DFT results

Within r²SCAN+D3(BJ)-ATM, intermetallic Pd3In in Pm-3m is found to have a near-Fermi-level density of states (DOS, window half-width ≈ 0.4 eV) of 0.695 states/eV per atom.
Within HSEsol, the (010) face of Ba2Si (barium silicide) in Pnma (13.2 Å film) is found to have a VBM depth below vacuum of 2.35 eV.
Within PBE0, a Ru(Zn) center in orthorhombic ZnSiN2 in Pna21 (25% Ru) (remark: doubtful) is found to have a calculated largest E_g near the Fermi energy of 1.598 eV and a calculated HOMO-LUMO gap of 1.598 eV.
Within LDA, InAl2C in P63/mmc (remark: doubtful: it includes the strain energy of another functional's geometry) is found to have an E_form of -0.02 eV per atom.
An isolated sheet of Ag2TcI6 (silver technetium iodide) in R-3 (2 layers) was studied in r²SCAN+rVV10, where its work function Φ equals 5.67 eV.
Within PBEsol, the (001) surface of NiCu in I41/amd (15.7 Å film) is found to have an average nearest-neighbor distance ⟨d_NN⟩ of 2.451 Å, a film thickness (nucleus to nucleus) of 13.95 Å and a shortest interatomic contact of 2.403 Å.
Si substituting for Ge in Bi2Ge3O9 in P63/m (1 in 6) was studied in PBEsol, where its ΔE_sub equals -3.48 eV.
The (11-20) face of intermetallic Sc4Au2CuGa in R-3m (4.7 Å film) was studied in PBEsol, where its near-Fermi-level density of states (DOS, window half-width ≈ 0.2 eV) equals 0.906 states/eV per atom.
Within SevenNet-0 (machine-learned potential), a neutral Ti interstitial in In2TiO5 in Cmcm (32-atom cell, from the pure elements) is found to have an E_f of -1.57 eV.
Within r²SCAN+D3(BJ)-ATM+SOC, Ge substituting for P (site 2 of 5) in SbP5 in Cm (1 in 30) (remark: doubtful: it includes the strain energy of another functional's geometry) is found to have a ΔE_sub of -0.01 eV.
Within PBE0, Ga6As4PSb in P1 (remark: doubtful: it includes the strain energy of another functional's geometry) is found to have an E_mix (ref. Ga6P5Sb and Ga6As5Sb, both Cm) of 7.820 meV per atom.
Within MACE-MPA-0 (machine-learned potential), the (110) face of Ti2CO in I41/amd (9.0 Å film) is found to have a surface energy σ of 2.82 J/m2.
The (110) face of HgPb2Br4 (mercury lead bromide) in C2/m (4.2 Å film) was studied in HSE06, where its calculated band gap E_g equals 3.12 eV.
A (001) film of TiPd2 (about 9 Å thick, with Au for the outermost Pd) was studied in PBEsol, where its work function Φ equals 5.15 eV.
Within HSE06, the (001) face of intermetallic CrNi2 in I4/mmm (16.0 Å film) is found to have a calculated band gap E_g of 0.00 eV.
A Mg(Ni) center in Ni3N (nickel nitride) in P6322 (1 in 18) was studied in r²SCAN+rVV10, where its near-Fermi-level density of states (DOS, window half-width ≈ 0.4 eV) equals 0.548 states/eV per atom.